An O atom (bonded to 2 In and 1 Ga; to 2 In, 1 Ga and 1 Zn without the defect; 3.48 Å from the defect) at an O vacancy (charge 0; the missing O was bonded to 1 Ga and 2 Zn; nearest metals Zn at 1.4 Å, Zn at 1.6 Å, Ga at 1.6 Å, Zn at 3.5 Å and Ga at 3.6 Å) in amorphous InGaZnO4 of low density (5.24 g/cm³) was studied in r2SCAN (remark: not checked against measurements; a learned potential made the glass; with the core hole its sign may differ), where its initial-state O 1s binding-energy shift (relative to its element's mean in the defect-free film) equals 0.08 eV and its initial-state O 1s binding-energy shift (relative to the same atom without the defect) equals -0.12 eV.